First-principles data

Q: What does r2SCAN with HSE06 band edges + a hydrogenic model with r2SCAN's band mass give for the Li_i defect in zinc-blende gallium phosphide (in the growth that favours it most, with chemical potentials relative to the elements of -0.82 eV for Li) (remark: a lower state may be missing; not checked against measurements)?
A: The formation energy with Fermi level at valence band top (charge 0) is 1.83 eV.

Task: estimate the DFT (r2SCAN) result for Li_i–C_O in quartz (silica) [P3_221, trigonal] (charge -1, atom: Li with 4 O at 1.76 to 2.19 Å, part of the defect).
Answer: Bader charge of Li (ground state) 0.86 e

Q: What does DFT (r2SCAN) give for an H atom (neighbours Ga at 1.57 Å (which has 3 O), In at 2.17 Å (5 O); nearest O at 2.54 and 2.72 Å) at an O vacancy with one H 3.6 Å away (charge 0; as H on metal; the missing O was bonded to 1 In, 2 Ga and 1 Zn; the metals nearest to the vacant site are Ga at 1.8 Å, Zn at 2.7 Å, Ga at 3.0 Å, Ga at 3.4 Å and Ga at 3.7 Å) in low-density non-crystalline InGaZnO4 (mass density 4.75 g/cm³) (remark: not checked against measurements; a learned potential made the glass; this form is never the stable one in HSE06)?
A: The isotropic ¹H hyperfine coupling is 9.9 MHz, the principal ¹H hyperfine value (smallest in size) is 8.6 MHz, the principal ¹H hyperfine value (middle in size) is 9.0 MHz and the principal ¹H hyperfine value (largest in size) is 12.2 MHz.

Q: What does DFT (PBEsol) give for a large monolayer island on the (110) surface of Rh [Fm-3m] (unreconstructed, Wulff shape at 0 K from the step along [1-10], the step along [1-12] and the step along [001]) (remark: the same calculation in r2SCAN+rVV10 missed its lab check; not converged with the slab's thickness or the k-mesh; sensitive to numerical error, as the lowest step costs so little)?
A: The ratio of the island's greatest width to its least is 137.45, the share of the island's perimeter (taken by the step along [1-10]) is 99 %, the share of the island's perimeter (taken by the step along [1-12]) is 1 % and the share of the island's perimeter (taken by the step along [001]) is 0.0 %.

Q: What does optB88-vdW//rev-vdW-DF2 give for breakdown of SiCl2(CH3)2 already adsorbed on nickel (111) into SiCl2CH3* and CH3* (remark: not checked against measurements)?
A: The reaction energy (each species adsorbed separately) is -0.45 eV.

Q: What does harmonic transition-state theory on r2SCAN+rVV10//rev-vdW-DF2 give for the reaction MoCp(CO)2(NO)* → MoCp(CO)(NO)* + CO* on Mo(110) precovered with 9.1 CO per nm² (1.75 nm² cell) (remark: the same calculation in rev-vdW-DF2 missed its lab check on clean surfaces' barriers; the barrier may be too high, as the path starts above the reactants' lowest state; any barrier to entering the layer is left out; may be too fast, as any rise to the separated fragments isn't counted)?
A: The log10 of the reaction probability per collision from the gas (300 °C, if the layer doesn't block it) is 0.0.

Q: What does r2SCAN on PBEsol geometries give for Sn randomly substituted for Si in cobalt disilicide (CoSi2) [Fm-3m, cubic] (12.1 per 100 lattice sites, or 18% of the Si sites)?
A: The rough share of the projected density of states at the Fermi level (on Co) is 74 %, the rough share of the projected density of states at the Fermi level (on Si) is 16 % and the rough share of the projected density of states at the Fermi level (on Sn) is 10 %.

Q: What does HISS give for C replacing N near the interface between an Al2O3 overlayer and GaN(0001) (1.5 Å into the GaN from interface 1, the Ga face, (0001), of GaN against Al2O3) (remark: one site in one model; shallow levels aren't counted; includes a wider rearrangement of the stack; its depth differs with its charge)?
A: The stable charge with the Fermi level at the VBM of GaN is 4 e and the stable charge with the Fermi level at the CBM of GaN is -1 e.

Q: What does ωB97X-D3(BJ) give for gas-phase N2H4 activation by RhCl3 through oxidative addition to yield Rh(NH2)2Cl3 (remark: a ground state's spin is unsure)?
A: The reaction entropy at 298 K and 1 bar is -187.1 J/(mol K) and the zero-point contribution to the reaction enthalpy is 2.7 kJ/mol.

Q: What does RPBE give for the Ti monomer at an A step (square microfacet) on Pd(111) (remark: the same calculation in r2SCAN+rVV10 missed its lab check on barriers; the adatom is metastable, as it's lower once it enters or rearranges the surface; the program warned about an electronic state; the slab's magnetism may be an artefact)?
A: The hopping barrier on the upper terrace is 0.071 eV, the hopping barrier along the step's foot is 0.629 eV, the barrier for descending the step by a hop, from its upper edge is 1.161 eV, the Ehrlich-Schwoebel barrier by a hop (descent saddle less terrace saddle) is 1.089 eV and the barrier for descending the step by exchange, from its upper edge is 0.201 eV.

Q: What does r2SCAN ΔSCF on r2SCAN+rVV10 geometries give for a surface W atom (bonded to 10 W, and to C of the adsorbate; level with the adsorbate-free surface's top heavy atom; one of 3 alike) beside the adsorbed product of the step AlMe* → Al* + Me* (earlier: AlMe3 monomer dissociates at its bond to Me, then the fragment gives Me to the face) on clean W(110) surface (coverage 0.88 per nm²) (remark: its lab check passed, but had no case like this; the product may have lower forms)?
A: The core-level W 4f7/2 binding energy (from the Fermi level, calibrated to one measured line) is 31.20 eV, the core-level W 4f7/2 binding-energy shift (relative to the substrate's own line) is -0.20 eV, the initial-state part of the W 4f7/2 shift (relative to the substrate's own line) is -0.09 eV and the final-state (screening) part of the W 4f7/2 shift (relative to the substrate's own line) is -0.11 eV.

Task: estimate the harmonic transition-state theory on rev-vdW-DF2 result for the surface reaction SiF4* → SiF3* + F* on CsCl-type RuSi (110), Ru/Si-terminated, carrying 14.4 Si per nm² beforehand (0.97 nm² cell) (remark: this method missed its lab check on clean surfaces' barriers; the surface itself rearranges).
Answer: log10 of the backward rate constant in s⁻¹ (300 °C, per site at unit coverages) 1.8